Simulation summary

formula; symmetry; system; method; result
Pb2HfVO6; P4mm; -; PBE+U; volume 13.9 Å³ per atom
LaBiAl2O6; R32, no. 155; -1.5% biaxial strain parallel to (0001); GGA-PBE; electron effective mass m* 0.33 mₑ